DFT results

compound & symmetry & functional & result \\
\hline
trigonal Al3 B1 N2 P2 & P3m1 & DFT-HSE06 & density of states within about 0.2 eV of the Fermi level 0.018 states/eV per atom; shear modulus (Hill average) 89.16 GPa; Young's modulus (Hill average) 222.6 GPa; elastic constant C11 282.5 GPa; elastic constant C12 73.32 GPa; elastic constant C13 67.74 GPa \\
tetragonal LiYO$_{2}$ & - & HSEsol+SOC & lowest optical phonon at the zone centre (negative if imaginary) -49.92 cm⁻¹ \\